{"compound": "bare tetragonal SrTiO3(001), TiO2-ended", "system": "ordered monolayer of the alcohol C4H10O (R-OH → RO* + H*, R = butyl, H* on a surface anion), 3.3 molecules per nm², 1 per cell", "method": "optB88-vdW on rev-vdW-DF2 geometries", "remark": "not checked against measurements", "reaction energy per molecule relative to the uncoated surface and gas-phase molecules (negative = favorable) [eV]": -1.94}
{"compound": "bare rutile SnO2(110)", "system": "ordered monolayer of the phosphonic acid C6H2F5O3P (R-PO(OH)2 → RPO3H* + H*, R = pentafluorophenyl, H* on a surface anion), 2.33 molecules per nm², 1 per cell", "method": "BEEF-vdW on rev-vdW-DF2 geometries", "remark": "not checked against measurements; sensitive to the slab's thickness; protons moved, so the layer isn't quite the equation's product", "reaction energy per molecule relative to the uncoated surface and gas-phase molecules (negative = favorable) [eV]": -3.42}
{"compound": "clean Cu(110) single-crystal surface", "system": "ordered monolayer of the thiol C12H26S (R-SH → RS* + ½ H2, R = dodecyl), 5.58 molecules per nm², 1 per cell", "method": "optB88-vdW on rev-vdW-DF2 geometries", "remark": "not checked against measurements; without the metal adatoms that real thiolates bind; a thicker slab binds a little more weakly", "reaction energy per molecule relative to the uncoated surface and gas-phase molecules (negative = favorable) [eV]": -2.82}
{"compound": "bare Ni(111)", "system": "ordered monolayer of the phosphonic acid C7H9O3P (R-PO(OH)2 → RPO3H* + ½ H2, R = benzyl), 3.21 molecules per nm², 1 per cell", "method": "BEEF-vdW on rev-vdW-DF2 geometries", "remark": "not checked against measurements", "reaction energy per molecule relative to the uncoated surface and gas-phase molecules (negative = favorable) [eV]": -1.30, "substrate work function before coating [eV]": 5.27}
{"compound": "clean Al(111) single-crystal surface", "system": "ordered monolayer of the amine C12H27N (R-NH2 → RNH2*, R = dodecyl), 4.15 molecules per nm², 2 per cell", "method": "BEEF-vdW on rev-vdW-DF2 geometries", "remark": "not checked against measurements; a thicker slab binds a little more weakly", "reaction energy per molecule relative to the uncoated surface and gas-phase molecules (negative = favorable) [eV]": -0.96}
{"compound": "clean wurtzite ZnO(10-10)", "system": "ordered monolayer of the phosphonic acid C11H25O3P (R-PO(OH)2 → RPO3H* + H*, R = undecyl, H* on a surface anion), 2.98 molecules per nm², 1 per cell", "method": "optB88-vdW on rev-vdW-DF2 geometries", "remark": "not checked against measurements", "reaction energy per molecule relative to the uncoated surface and gas-phase molecules (negative = favorable) [eV]": -4.45}
{"compound": "adsorbate-free β-phase Ga2O3(010)", "system": "ordered monolayer of the alcohol C12H26O (R-OH → RO* + H*, R = dodecyl, H* on a surface anion), 4.37 molecules per nm², 3 per cell", "method": "optB88-vdW on rev-vdW-DF2 geometries", "remark": "not checked against measurements; the uncoated surface has a lower, rebuilt form", "reaction energy per molecule relative to the uncoated surface and gas-phase molecules (negative = favorable) [eV]": -3.14}
{"compound": "TiO2 (anatase, (101) surface, no adsorbates)", "system": "ordered monolayer of the phosphonic acid C11H26NO3P (R-PO(OH)2 → RPO3H* + H*, R = 11-aminoundecyl, H* on a surface anion), 5.17 molecules per nm², 2 per cell", "method": "optB88-vdW on rev-vdW-DF2 geometries", "remark": "not checked against measurements; protons moved, so the layer isn't quite the equation's product", "reaction energy per molecule relative to the uncoated surface and gas-phase molecules (negative = favorable) [eV]": -3.40}
{"compound": "pristine NiAl(110)", "system": "ordered monolayer of the carboxylic acid C7H6O2 (R-COOH → RCOO* + ½ H2, R = phenyl), 3.46 molecules per nm², 2 per cell", "method": "BEEF-vdW on rev-vdW-DF2 geometries", "remark": "not checked against measurements", "reaction energy per molecule relative to the uncoated surface and gas-phase molecules (negative = favorable) [eV]": -1.63, "substrate work function before coating [eV]": 4.89}
{"compound": "bare Pt(111)", "system": "ordered monolayer of the carboxylic acid C11H5F17O2 (R-COOH → RCOO* + ½ H2, R = 1H,1H,2H,2H-perfluorodecyl), 3.75 molecules per nm², 1 per cell", "method": "BEEF-vdW on rev-vdW-DF2 geometries", "remark": "not checked against measurements", "reaction energy per molecule relative to the uncoated surface and gas-phase molecules (negative = favorable) [eV]": -0.64, "substrate work function before coating [eV]": 5.92}
{"compound": "clean Ru(0001) single-crystal surface", "system": "ordered monolayer of the phosphonic acid C10H6F17O3P (R-PO(OH)2 → RPO3H* + ½ H2, R = 1H,1H,2H,2H-perfluorodecyl), 2.27 molecules per nm², 1 per cell", "method": "optB88-vdW on rev-vdW-DF2 geometries", "remark": "not checked against measurements", "reaction energy per molecule relative to the uncoated surface and gas-phase molecules (negative = favorable) [eV]": -2.76}
{"compound": "pristine MgO(100)", "system": "ordered monolayer of the alcohol C8H18O (R-OH → RO* + H*, R = octyl, H* on a surface anion), 3.25 molecules per nm², 2 per cell", "method": "rev-vdW-DF2", "remark": "not checked against measurements; protons moved, so the layer isn't quite the equation's product", "reaction energy per molecule relative to the uncoated surface and gas-phase molecules (negative = favorable) [eV]": -1.30, "SAM formation energy per area vs the unfunctionalized surface and gas-phase precursor (favorable when negative) [eV/nm²]": -4.2}
{"compound": "bare Co(0001)", "system": "ordered monolayer of the alcohol C12H26O (R-OH → RO* + ½ H2, R = dodecyl), 5.44 molecules per nm², 2 per cell", "method": "BEEF-vdW on rev-vdW-DF2 geometries", "remark": "not checked against measurements", "reaction energy per molecule relative to the uncoated surface and gas-phase molecules (negative = favorable) [eV]": -1.01, "substrate work function before coating [eV]": 5.14}
{"compound": "pristine TiN(100)", "system": "ordered monolayer of the phosphonic acid C7H9O3P (R-PO(OH)2 → RPO3H* + ½ H2, R = benzyl), 4.48 molecules per nm², 2 per cell", "method": "optB88-vdW on rev-vdW-DF2 geometries", "remark": "not checked against measurements", "reaction energy per molecule relative to the uncoated surface and gas-phase molecules (negative = favorable) [eV]": -3.75}
{"compound": "bare GaN(10-10)", "system": "ordered monolayer of the carboxylic acid C13H10O2 (R-COOH → RCOO* + H*, R = biphenyl-4-yl, H* on a surface anion), 4.06 molecules per nm², 2 per cell", "method": "r²SCAN+rVV10 on rev-vdW-DF2 geometries", "remark": "not checked against measurements", "reaction energy per molecule relative to the uncoated surface and gas-phase molecules (negative = favorable) [eV]": -4.09}
{"compound": "clean Ag(111) single-crystal surface", "system": "ordered monolayer of the phosphonic acid C11H25O3P (R-PO(OH)2 → RPO3H* + ½ H2, R = undecyl), 3.97 molecules per nm², 2 per cell", "method": "optB88-vdW on rev-vdW-DF2 geometries", "remark": "not checked against measurements", "reaction energy per molecule relative to the uncoated surface and gas-phase molecules (negative = favorable) [eV]": -2.47}
{"compound": "Si(110):H (1 H per topmost Si)", "system": "ordered monolayer of the alkyne C10H18 (Si-H* + R-C≡CH → Si-CH=CHR*, R = octyl), 4.79 molecules per nm², 2 per cell", "method": "r²SCAN+rVV10 on rev-vdW-DF2 geometries", "remark": "not checked against measurements", "reaction energy per molecule relative to the uncoated surface and gas-phase molecules (negative = favorable) [eV]": -2.65}
{"compound": "pristine AlN(10-10)", "system": "ordered monolayer of the phosphonic acid C7H9O3P (R-PO(OH)2 → RPO3H* + H*, R = benzyl, H* on a surface anion), 2.59 molecules per nm², 2 per cell", "method": "optB88-vdW on rev-vdW-DF2 geometries", "remark": "not checked against measurements; protons moved, so the layer isn't quite the equation's product", "reaction energy per molecule relative to the uncoated surface and gas-phase molecules (negative = favorable) [eV]": -7.33}
{"compound": "pristine RuAl(110)", "system": "ordered monolayer of the phosphonic acid C6H2F5O3P (R-PO(OH)2 → RPO3H* + ½ H2, R = pentafluorophenyl), 3.99 molecules per nm², 2 per cell", "method": "BEEF-vdW on rev-vdW-DF2 geometries", "remark": "not checked against measurements; r2SCAN+rVV10's magnetism here may be an artefact", "reaction energy per molecule relative to the uncoated surface and gas-phase molecules (negative = favorable) [eV]": -1.94, "substrate work function before coating [eV]": 4.91}
{"compound": "α-quartz SiO2(10-10) with 7.6 vicinal silanols per nm²", "system": "ordered monolayer of the aminosilane C8H21NSi (O-H* + R-SiMe2(NMe2) → O-SiMe2R* + HNMe2, R = butyl), 2.55 molecules per nm², 2 per cell", "method": "optB88-vdW on rev-vdW-DF2 geometries", "remark": "not checked against measurements", "reaction energy per molecule relative to the uncoated surface and gas-phase molecules (negative = favorable) [eV]": -1.16}
{"compound": "hydroxylated monoclinic HfO2(001) surface carrying 7.6 bridging OH per nm²", "system": "ordered monolayer of the silanetriol C4H12O3Si (O-H* + R-Si(OH)3 → O-Si(OH)2R* + H2O, R = butyl), 3.79 molecules per nm², 1 per cell", "method": "optB88-vdW on rev-vdW-DF2 geometries", "remark": "not checked against measurements; the silanes aren't cross-linked", "reaction energy per molecule relative to the uncoated surface and gas-phase molecules (negative = favorable) [eV]": -1.53}
{"compound": "bare rutile GeO2(110)", "system": "ordered monolayer of the carboxylic acid C9H18O2 (R-COOH → RCOO* + H*, R = octyl, H* on a surface anion), 3.74 molecules per nm², 2 per cell", "method": "BEEF-vdW on rev-vdW-DF2 geometries", "remark": "not checked against measurements; sensitive to the slab's thickness", "reaction energy per molecule relative to the uncoated surface and gas-phase molecules (negative = favorable) [eV]": -1.99}
{"compound": "bare Re(0001)", "system": "ordered monolayer of the amine C12H27N (R-NH2 → RNH2*, R = dodecyl), 5.08 molecules per nm², 1 per cell", "method": "rev-vdW-DF2", "remark": "not checked against measurements", "reaction energy per molecule relative to the uncoated surface and gas-phase molecules (negative = favorable) [eV]": -1.81, "SAM formation energy per area vs the unfunctionalized surface and gas-phase precursor (favorable when negative) [eV/nm²]": -9.2, "substrate work function before coating [eV]": 5.29}
{"compound": "adsorbate-free monoclinic ZrO2(-111) surface", "system": "ordered monolayer of the carboxylic acid C13H10O2 (R-COOH → RCOO* + H*, R = biphenyl-4-yl, H* on a surface anion), 4.51 molecules per nm², 2 per cell", "method": "rev-vdW-DF2", "remark": "not checked against measurements", "reaction energy per molecule relative to the uncoated surface and gas-phase molecules (negative = favorable) [eV]": -2.55, "SAM formation energy per area vs the unfunctionalized surface and gas-phase precursor (favorable when negative) [eV/nm²]": -11.5}